Compound & Space group & Functional & N(E) within ~0.2 eV of E$_{F}$ [states/eV per atom] & Average Fermi velocity [10⁵ m/s] \\
\hline
VRu3 & Pm-3m & LDA (VWN) & 1.160 & 4.476 \\